Simulation summary

- (NH4)6Tl3Mg8RuF27 in P1: hybrid DFT (HSE06) calculated band gap 4.18 eV